At the PBEsol+D3(BJ) level, K2Ca2AsP (P4mm) (remark: doubtful: it includes the strain energy of another functional's geometry) shows an E_mix (ref. KCaAs and KCaP, both P4/nmm) of 1.302 meV/atom.